DFT results

Within DFT (r2SCAN), silicon replacing arsenic (Si_As) in As1 Cu1 Zn1 (space group No. 36) (on 1 of 8 sublattice sites) is found to have a cell parameter a of 4.117 Å, a b of 7.132 Å, a cell length c of 7.202 Å, a mean distance between the dopant and its 7 nearest neighbours of 2.427 Å and a ΔV/V (per-atom volumes) of -0.645 %. Within DFT-PBEsol, erbium replacing vanadium (Er_V) in scheelite-type YVO₄ (on 1 of 4 sublattice sites) is found to have a cell parameter a of 5.124 Å, a cell length c of 11.04 Å, a mean distance between the dopant and its 4 nearest neighbours of 2.048 Å and a ΔV/V (per-atom volumes) of 3.953 %. Germanium replacing silicon (Ge_Si) in Nb1 Ni9 Si2 (space group No. 123) (on 1 of 8 sublattice sites) was studied in DFT (r2SCAN), where its cell parameter a equals 3.548 Å, its cell length c equals 10.50 Å, its mean distance between the dopant and its 12 nearest neighbours equals 2.504 Å and its ΔV/V (per-atom volumes) equals 0.475 %. Within DFT (r2SCAN), carbon replacing germanium (C_Ge) (6-fold site) in monoclinic CaGe₂O₅ (on 1 of 8 sublattice sites) is found to have a cell parameter a of 6.629 Å, a b of 8.933 Å, a cell length c of 7.280 Å, a mean distance between the dopant and its 6 nearest neighbours of 1.970 Å and a ΔV/V (per-atom volumes) of 6.040 %. Al substituting for Ga (12-fold site) in Tb4PtGa12 (space group Im-3m) (1 in 24) was studied in DFT-PBEsol, where its cell parameter a equals 8.487 Å, its mean distance between the dopant and its 12 nearest neighbours equals 2.907 Å and its ΔV/V (per-atom volumes) equals 0.062 %. Within DFT (r2SCAN), Cd substituting for Tl in TlHgCl3 (space group Pnma) (1 in 8) is found to have a cell parameter a of 9.284 Å, a b of 4.357 Å, a cell length c of 14.16 Å and a ΔV/V (per-atom volumes) of 0.310 %. Within DFT (r2SCAN), Mg2 Rh2 Si1 (space group No. 127) is found to have a cell parameter a of 6.086 Å and a cell length c of 4.302 Å. Rhodium on a lattice site (Rh_Fe) in epsilon-Fe (on 1 of 36 sublattice sites) was studied in DFT-PBEsol (remark: doubtful), where its cell parameter a equals 2.439 Å, its cell length c equals 3.867 Å, its mean distance between the dopant and its 12 nearest neighbours equals 2.455 Å and its ΔV/V (per-atom volumes) equals 1.555 %. Within DFT-PBEsol, Sn3Si5 (space group P-4m2) is found to have a cell parameter a of 4.140 Å and a cell length c of 11.68 Å. Co1 N1 Pd1 Sr2 (space group No. 123) was studied in DFT (r2SCAN), where its cell parameter a equals 5.377 Å and its cell length c equals 3.487 Å. Ta substituting for Ti (site 1 of 3) in HfTi3C2As2 (space group P3m1) (1 in 12) was studied in DFT (r2SCAN), where its cell parameter a equals 3.287 Å, its cell length c equals 11.96 Å, its mean distance between the dopant and its 3 nearest neighbours equals 2.200 Å and its ΔV/V (per-atom volumes) equals 0.355 %. Within DFT (r2SCAN), As2 Ni3 Sb2 (space group No. 14) is found to have a cell parameter a of 6.131 Å, a b of 6.386 Å, a cell length c of 6.345 Å, a theoretical density of 7.911 g/cm3, a mean NN distance of 2.397 Å and a β (conventional cell) of 105.8 degrees.